With PBE, we obtain for cubic TiS2(001) surface (t_film = 12.0 Å) a work function of 5.8 eV.